Simulation summary

Q: What does r²SCAN+D3(BJ) give for monoclinic C10H8BrSb3O2 [P2_1/m]?
A: The D_calc is 2.992 g/cc, the average nearest-neighbor distance is 1.346 Å, the unit-cell parameter a is 8.436 Å, the b-axis lattice constant is 6.537 Å, the lattice constant c is 12.32 Å and the lattice parameter β (conventional cell) is 98.53 degrees.

Q: What does rSCAN give for tetragonal MnAlGe [I4mm]?
A: The E_form is -0.1 eV atom⁻¹.

Task: estimate the DFT (PBEsol) result for monoclinic ordered Sn1.5SiGe0.5N4 [Cm] (at 10 GPa).
Answer: hole effective mass (harmonic mean over directions) 0.699 m_e

Q: What does evGW0@r²SCAN give for monoclinic HgScAlSe2Te2 [C2] (on the lattice of HgAlGaSe2Te2)?
A: The calculated energy band gap is 2.0 eV.

Q: What does DFT (PBEsol) give for triclinic FeCo3Pd [P-1] (+1.5% uniaxial strain along [010])?
A: The distance from Fe to its farthest first-shell neighbor is 2.671 Å and the ⟨ε_⊥⟩ is -0.468 %.

Q: What does DFT (r2SCAN) give for monoclinic Sn4PbZnSe6 [C2/m]?
A: The V/N is 27 A^3/atom.

Q: What does DFT (PBEsol) give for Zr4RhCo3 [P4/mmm]?
A: The E_form is -0.4 eV atom⁻¹.

Q: What does PBEsol+D3 give for Cd2HgO3 [Imm2] (remark: doubtful: it includes the strain energy of another functional's geometry)?
A: The E_form is -0.8 eV atom⁻¹.